Simulation summary

Task: estimate the SevenNet-0 (machine-learned potential) result for ScSi2TaO8 (space group I-4m2, tetragonal).
Answer: formation energy -2.96 eV/atom